Computed values

O diffusion along the Σ3 (111)[1-10] symmetric tilt grain boundary in fcc Cu | r²SCAN (remark: this method missed its lab check) | solute segregation energy from the preferred site in bulk copper (negative for binding): -0.09 eV
the reaction MoO2Cl2* + SiH3* → MoO2Cl* + SiH3Cl* on Si-terminated Mo3Si(110) | r2SCAN+rVV10//rev-vdW-DF2 (remark: the same calculation in rev-vdW-DF2 missed its lab check) | reaction barrier referenced to the separately adsorbed reactants: 0.94 eV